loss of H from the side group of cyclo[C(C(C)(CH2))CCC(CH3)(O)CHCH]* to the surface, giving cyclo[C(C(C)(CH))CCC(CH3)(O)CHCH]* + H*, on Ru(10-11) by harmonic transition-state theory on RPBE//rev-vdW-DF2 -> log10 of the forward rate coefficient in s⁻¹ at 200 °C 5.6, log10 of the forward rate coefficient in s⁻¹ at 300 °C 6.9, log10 of the forward rate coefficient in s⁻¹ at 400 °C 7.9, log10 kb (s⁻¹ per site, unit coverages) at 300 °C 7.4